{"formula": "zincblende Ge0.5Si0.5", "case": "calcium-on-silicon substitution (Ca_Si)", "xc": "DFT-HSE06", "remark": "not converged with the cell's size", "(+/0) defect level above the top of the valence band [eV]": 0.22, "(+/0) defect level below the bottom of the conduction band [eV]": 0.87}
{"formula": "4H-SiC", "sg": "P63mc", "case": "interstitial O, 4H polytype, charge +1, spin 1/2, about Cs symmetry, nucleus: C with 4 Si at 1.87 to 1.90 Å, 3.01 Å from the atom with the most spin, mean of 2 alike", "xc": "DD-PBE0 on HSE06 geometries", "¹³C isotropic hyperfine parameter a_iso [MHz]": 15.6, "dipolar part of the ¹³C hyperfine interaction, (A∥ − A_iso)/2 [MHz]": 2.81, "Voronoi spin population of the atom [electrons]": 0.024}
{"formula": "interstitial H near the interface of Si3N4 on Si(001)", "case": "0.3 Å into the Si from interface 2, bonded to 1 N at charge +1, bonded to 1 N at charge -1, Fermi level at the VBM of Si, against H2 molecules", "xc": "HISS", "remark": "one site in one model; not checked against measurements", "defect formation energy in charge state +1 [eV]": -0.59}
{"formula": "a free-standing (110) film of 6 cation layers cut from tetragonal (P42/nmc) Hf0.5Zr0.5O2", "case": "indexed on a 3.6 × 3.6 × 5.2 Å cell, Hf and Zr in alternate planes, with 3 H2O taken up on each face per 26 Å² cell", "xc": "r²SCAN+rVV10", "remark": "not checked against measurements", "surface stress along the 5.06 Å cell edge (tensile positive) [N/m]": -0.80, "surface stress component perpendicular to the 5.06 Å axis (positive in tension) [N/m]": 0.21, "shear surface stress abs(f_12) (axis 1 along the 5.06 Å lattice vector) [N/m]": 0.00}